Calculated properties

Compound  Space group  System  Method  Remark  Result
an As vacancy with added Cl near the interface of Al2O3 on As-terminated In0.5Ga0.5As(001)  -  1.1 Å into the In0.5Ga0.5As from interface 1, the upper As-terminated (001) face of In0.5Ga0.5As against Al2O3  DFT-r2SCAN  one site in one model; one charge is only metastable; the glass itself may hold the carrier; the same calculation in HSE06 missed its lab check  thermodynamic charge-state transition energy (+2/+1) from the valence band top of In₀.₅Ga₀.₅As 0.56 eV
indium gallium zinc oxide  #160  Ce replacing Ga, ordered model, charge +1, no free-carrier scattering, 1e20 defects/cm³  r2SCAN + T-matrix and Boltzmann transport  this method missed its lab check on dopants that give free carriers; the real, disordered material conducts heat much less well  average phonon-defect scattering rate at 0.5 THz due to the mass difference only 0.0062 ns⁻¹; average phonon-defect scattering rate at 1 THz due to the mass difference only 0.11 ns⁻¹; average phonon-defect scattering rate at 1.5 THz due to the mass difference only 0.69 ns⁻¹; average phonon-defect scattering rate at 2 THz due to the mass difference only 2.1 ns⁻¹; average phonon-defect scattering rate at 3 THz due to the mass difference only 4.8 ns⁻¹; average phonon-defect scattering rate at 4 THz due to the mass difference only 35 ns⁻¹
thermal ALD, film: RhAl, starting surface: RhAl(110), mixed Al/Rh termination, pulse sequence: RhH(PF₃)₄, Al(CH₃)₃  -  doses: 10 Pa for 2 s then 100 Pa for 10 s, with 5 s purges  a mean-field microkinetic model on rev-vdW-DF2 (worse than guessing on published processes)  this model missed its lab check; growth from the precursor alone may be false; saturation is unsure, as dense layers rebuild the surface; no growth of RhAl, with solid C favoured; that may be false, as this functional puts deposition too far uphill  net Al deposition per ALD cycle at 300 °C 0.00 atoms/nm²; net Rh deposition per ALD cycle at 300 °C 0.00 atoms/nm²
Si(110) with adsorbed H covering the rest of the surface  -  band of the rock of CH3 bonded to Si (mixed with the wag of SiH2 bonded to C and Ge; 2 modes per cell) at the reacting site after the step SiH3CH3(g) → SiH2CH3* + H* (at two bonded surface atoms (bare Ge and bare Ge)), 1.3 nm² cell  rev-vdW-DF2  not checked against measurements; the product may have lower forms  IR intensity per cell with the field normal to the surface 100 km/mol
amorphous phase of Ti₃₆W₂₄N₄₀  -  melt-quenched  DFT-PBEsol  its elements have begun to separate, so it may depend on the cell's size; a learned potential made the glass  mass-to-volume ratio m/V 9.40 g/cm^3
alpha-gallium(III) nitride  -  As replacing N adjacent to Mn replacing Ga, charge 0, spin 2, about C3v symmetry, nucleus: Ga with 4 N at 1.92 to 1.96 Å, 3.26 Å from the atom with the most spin, mean of 6 alike  DD-PBE0 on HSE06 geometries  the isotropic part lacks core polarization  ⁶⁹Ga isotropic hyperfine coupling 17.9 MHz; b(⁶⁹Ga) (axial hf term, A∥ = a + 2b) 1.06 MHz
bare TiN(100)  -  surface Ti atom (bonded to 5 N, and to Al of the adsorbate; 0.2 Å below the adsorbate-free surface's top heavy atom) beside the adsorbed product of the step AlMe2(OiPr) → AlMe(OiPr)* + Me*, coverage 0.86 per nm²  RPBE ΔSCF on r2SCAN+rVV10 geometries  its lab check passed, but had no case like this; the program warned about the relaxation's electronic state; its calibration, in a metal, may not carry over; the product may have lower forms  Ti 2p3/2 BE (vs. E_F, one-point calibration to experiment) 454.41 eV
elementary reaction MoI₄* → MoI₃* + I* on Si-terminated MoSi₂(112) (tetragonal phase) at a preadsorbed Si coverage of 16.9 nm⁻²  -  1.24 nm² cell  RPBE//rev-vdW-DF2  the surface itself rearranges; the layer rearranges into a lower form than its reference; the layer has a lower arrangement that the search missed; counts from the reactant's rearranged layer  forward activation barrier from the adsorbed reactant 0.26 eV
substitutional Zn on an Hf site near the amorphous HfO₂/amorphous InGaZn₄O₇ interface  -  2.5 Å into the amorphous HfO2 from interface 1, at a site bonded to 7 O  DFT-HSE06  one site in one model; a metastable level; this method missed its lab check  defect level (0/-1) above E_V of a-HfO₂ 1.70 eV; CTL (0/-1) depth below the a-HfO₂ CBM 3.86 eV; defect level (-1/-2) above E_V of a-InGaZn₄O₇ 1.52 eV; CTL (-1/-2) depth below the a-InGaZn₄O₇ CBM 0.95 eV; defect level (-1/-2) above E_V of a-HfO₂ 1.30 eV; CTL (-1/-2) depth below the a-HfO₂ CBM 4.26 eV
tellurium-I  -  interstitial Fe atom  DFT-HSE06  an unsure finite-size correction; a lower state may be missing; a charge may not be stable; this method missed its lab check on levels  0–0 transition energy for electron capture starting from charge state +2 0.34 eV; Franck-Condon shift d_FC for capture of an electron by a center of charge +2 0.20 eV; mean phonon energy E_ph for capture of an electron by the +2 charge state 8 meV; lower bound to the Huang-Rhys S factor for electron capture at a centre in charge state +2 25.6; classical NMP barrier (e⁻ capture, initial charge state +2) 0.02 eV
amorphous HfO₂ surface with 6.7 OH groups per nm²  -  band of the antisymmetric Hf-O stretch of OH bonded to two Hf (the lower in wavenumber of 2 such; one mode per cell) at the reacting site before the step O-HfCl3* + H2O → O-HfCl2(OH)* + HCl (earlier: HfCl4 binds at O-H and loses Cl as HCl), 1.2 nm² cell  r2SCAN+rVV10  such values missed their lab check in r2SCAN+rVV10; one small patch, and a learned potential made the glass  harmonic vibrational wavenumber ν̃ 514 cm^-1
Cl-covered diamond(100) at 15.8 Cl atoms/nm², starting from the clean (2×1) symmetric-dimer surface  -  1.01 nm² cell  r2SCAN+rVV10  a rebuilt layer, which a real surface needn't reach; r2SCAN+rVV10's magnetism here may be an artefact; this method missed its lab check on level shifts  vacuum-referenced VBM of the slab's upper half -5.42 eV; LUMO level of the upper half of the slab relative to vacuum -4.67 eV
bare Al(111)  -  surface Al atom (bonded to 2 Al, and to 2 C and 2 Co of the adsorbate; 1.8 Å above the adsorbate-free surface's top heavy atom) beside reacted dicobalt hexacarbonyl tert-butylacetylene (rearranged), coverage 0.91 per nm²  r2SCAN on r2SCAN+rVV10 geometries  other products may be lower  Bader atomic charge q(Al) in the electronic ground state 0.90 e; atoms-in-molecules (AIM) charge on Al with the core vacancy present and its charge counted 0.18 e
clean Cu(111) surface  -  band of the antisymmetric Ru-O stretch of O bonded to three Cu and Ru (mixed with the symmetric Cu-O stretch of O bonded to three Cu; antisymmetric Cu-O stretch of O bonded to three Cu and Ru; one mode per cell) at the reacting site after the step RuO4 → RuO3* + O*, 0.9 nm² cell  r2SCAN+rVV10  such values missed their lab check in r2SCAN+rVV10; the product may have lower forms  harmonic vibrational wavenumber ν̃ 536 cm^-1
wurtzite GaN with Mg on 16.7% of the cation sites and Sn on 16.7% of the cation sites  -  stress-free, one quasi-random Ga32Mg8Sn8N48 cell  HSE06 on r2SCAN+rVV10 geometries  this method missed its lab check  theoretical bandgap (counting any defect levels) 1.95 eV
amorphous oxide of Ga and Zn in the atomic ratio 5:1  -  O atom (of a hydroxyl; neighbours Ga at 1.92 Å (which has 5 O), Ga at 1.94 Å (4 O); H at 0.988 Å; 0.99 Å from the defect) at an O vacancy holding two H (charge +2; as one H on metal and a hydroxyl; the missing O was bonded to 3 Ga; nearest metals Ga at 1.9 Å, Ga at 2.0 Å, Ga at 2.1 Å, Zn at 3.0 Å and Ga at 3.1 Å)  LAK ΔSCF on r2SCAN geometries  a learned potential made the glass; without the cell's charged background, about 0.2 eV higher per unit of positive charge  O 1s core-level shift (CLS) from the mean O binding energy in the pristine film 1.30 eV
regular hafnium–oxygen bond near the interface of amorphous HfO₂ on monolayer WSe₂  -  2.4 Å into the amorphous HfO2 from interface 1, total charge 0, reaction: Hf-O + HF → Hf-F + H-O  r2SCAN+rVV10  one path at one site in one model; not checked against measurements  forward activation energy 1.07 eV; reverse reaction barrier 1.41 eV; ΔE_rxn -0.35 eV
gallium vacancy near the heterointerface of pseudomorphic Al₀.₂₅Ga₀.₇₅N grown on GaN(0001)  -  1.0 Å into the GaN from interface 1, the Ga face, (0001), of GaN against Al0.25Ga0.75N, at a site bonded to 4 N  DFT-HSE06  one site in one model  integrated spin density in charge state -3 0.00 μB; shortest N-N distance across the vacancy in charge state -3 3.49 Å
zinc-blende ZnS  F-43m  Ti on Zn's site, net spin 0 μB at charge +2 and 1 μB at charge +1  DFT-r2SCAN  such values missed their lab check  lattice relaxation energy in charge state +2, starting from the relaxed structure of charge state +1 0.38 eV; mean number of phonons emitted (Huang–Rhys factor) on relaxing in charge state +2 from the charge +1 geometry 13; accepting-mode phonon energy ħΩ for charge state +2, along the +2/+1 configuration coordinate 28 meV; lattice relaxation energy in charge state +1, starting from the relaxed structure of charge state +2 0.41 eV; mean number of phonons emitted (Huang–Rhys factor) on relaxing in charge state +1 from the charge +2 geometry 13; accepting-mode phonon energy ħΩ for charge state +1, along the +2/+1 configuration coordinate 29 meV
gas-phase reaction [ZnMe(OMe)]2 → 2 ZnMe(OMe)  -  -  a collision-limit estimate on PBE0-D3(BJ)  not checked against measurements  log10(k∞,max/s⁻¹) at 200 °C 2.2; log10(k∞,max/s⁻¹) at 300 °C 5.0; log10(k∞,max/s⁻¹) at 400 °C 7.1
amorphous indium gallium zinc oxide with an atomic ratio of In:Ga:Zn = 2:1:3  -  Zn atom (bonded to 4 O; 3.55 Å from the defect) at interstitial H (charge -1; as a hydroxyl; nearest metals Zn at 2.5 Å, In at 2.7 Å, Zn at 2.7 Å, Zn at 2.8 Å and In at 3.1 Å)  DFT-r2SCAN  not checked against measurements; a learned potential made the glass; metals trap two of the electrons, and in HSE06 such forms are almost never as stable as charge +1; includes a lasting rearrangement of the glass; without the cell's charged background, about 0.2 eV higher per unit of positive charge; with the core hole its sign may differ  initial-state contribution to the Zn 1s binding energy shift from the average over Zn atoms in the defect-free film 0.21 eV; initial-state Zn 1s core-level binding energy shift relative to the same atom in the defect-free structure -0.01 eV
osmium monosilicide  #221  freestanding 1.03 nm (100) film, 7 atomic layers, both faces Si-terminated  PBEsol on rescaled r2SCAN geometries  not checked against measurements  formation energy per atom relative to the bulk compound at 0 K (chemical potential of excess atoms taken from silicon in the diamond structure) 0.342 eV per atom; excess energy per unit nominal surface area at 0 K with diamond-structure silicon as the reference for surplus atoms 2.22 J/m^2
rock-salt ZrN  Fm-3m  P on Zr's site  DFT-PBEsol  not checked against measurements  P_min, lowest principal value of the elastic dipole tensor P_ij (P > 0 for expansion) -3.0 eV; intermediate eigenvalue of the elastic dipole tensor (positive for lattice expansion) -3.0 eV; highest principal component of the elastic dipole tensor, P_max (positive for expansion of the host) 0.0 eV
lone hydrogen adatom on monolayer MoTe₂  -  -  r2SCAN+rVV10  the program warned about an electronic state; may depend on the cell and k-mesh  shortest distance to an Mo atom at the most stable adsorption site 1.97 Å; vertical distance above the outermost atom of the clean surface, at the minimum-energy site -1.80 Å; Bader charge q in the most favorable site -0.38 e; abs(m_s) of the adatom from Hirshfeld partitioning, lowest-energy adsorption site 0.00 μB
amorphous In-Ga-Zn oxide (In:Ga:Zn = 5:1:3)  -  Zn atom (bonded to 4 O and 1 H; to 5 O without the defect; 1.72 Å from the defect) at an O vacancy holding two H (charge 0; as two H on metals; the missing O was bonded to 2 In, 1 Ga and 1 Zn; nearest metals Zn at 2.1 Å, Ga at 2.1 Å, In at 2.2 Å, In at 2.3 Å and In at 3.4 Å)  DFT-r2SCAN  not checked against measurements; a learned potential made the glass; with the core hole its sign may differ  initial-state contribution to the Zn 1s binding energy shift from the average over Zn atoms in the defect-free film 0.41 eV; initial-state Zn 1s core-level binding energy shift relative to the same atom in the defect-free structure 0.40 eV
Zn substituting for Al at the coincidence interface of Al-terminated θ-CuAl2(001) with two sheets of graphene  -  one solute atom per 1.08 nm², matched at 3:20 surface cells, rotated by 15°, graphene strained by 3.5% and -0.4%  RPBE+D4  not checked against measurements; an idealized interface, with no sites tried inside the graphene; its dispersion energy is unsure; its electronic state is unsure  minimum segregation energy over all sites, relative to a substitutional site in bulk CuAl₂ (negative if bound) -0.31 eV
hexagonal lanthana  #164  N replacing O adjacent to Si replacing La, charge +2, at a 4-fold site of O, C1 symmetry, local vibrational mode: the 5th highest of 5, shared by the defect's N and Si  DFT-r2SCAN  its lab check passed, but had no case like this  ω_harm 673 cm^-1; harmonic frequency with the defect's ²⁸Si replaced by ³⁰Si 670 cm^-1; harmonic wavenumber after ¹⁴N → ¹⁵N isotopic substitution at the defect N atom 661 cm^-1; harmonic wavenumber after ¹⁶O → ¹⁸O isotopic substitution of one oxygen atom 1.53 Å from the defect's nitrogen 662 cm^-1
hafnon (hafnium orthosilicate)  -  interstitial Zn diffusion, path: the lowest for long-range travel along one line, charge 0  DFT-PBEsol  not checked against measurements  lowest eigenvalue of the saddle-point elastic dipole tensor relative to the orientation-averaged ground state (positive for lattice expansion) -14.3 eV; intermediate principal component of the activation elastic dipole, saddle point minus orientation-averaged ground state (positive if it expands the crystal) 0.4 eV; highest principal value of the activation elastic dipole tensor (saddle point minus orientation-averaged ground state, positive for expansion) 1.6 eV
zinc(II) oxide  #186  Zn-site Al at an a-type TED, Burgers vector 1/3⟨11-20⟩, line along [0001], glide plane (1-100), core structure: 8 ring, one defect per 10.4 Å of line  DFT-r2SCAN  -  nearest-neighbor distance of Al at the dislocation core, charge state +1 1.74 Å; net atomic charge of Al at the dislocation core from Löwdin population analysis, charge state +1 1.05 e; distance from the dislocation core center to the most stable site, q = +1 1.8 Å; excess Voronoi volume of its most stable site in the clean dislocation core, for charge state +1 -6.5 %
ruthenium metal  #194  in shear on (11-22) along [-1-123], other stresses relaxed  DFT-r2SCAN  past the first instability in r2SCAN  lowest phonon frequency at 10.5% shear strain (small-supercell wavevectors, translational modes excluded, negative if imaginary) -3.17 THz; lowest phonon frequency at 14% shear strain (small-supercell wavevectors, translational modes excluded, negative if imaginary) -4.11 THz
an O vacancy near the interface of amorphous La2O3 on amorphous SiO2  -  4.6 Å into the amorphous SiO2 from interface 2, at a site bonded to 2 Si  DFT-r2SCAN  one site in one model; one charge is only metastable; includes a wider rearrangement of the stack; not converged with the cell's size; the same calculation in HSE06 missed its lab check  defect level (+1/0) above E_V of a-La₂O₃ -0.62 eV
reaction MoO₂Br₂* + Si* -> MoO₂Br* + SiBr* on silicon-terminated Mo₃Si(110) precovered with 8.9 Si/nm²  -  1.35 nm² cell  RPBE//rev-vdW-DF2  the surface itself rearranges; only an estimate, as no saddle converged  activation barrier from reactants adsorbed at infinite separation 0.09 eV; transition-state energy relative to that on the clean surface, both referenced to the gas phase 0.01 eV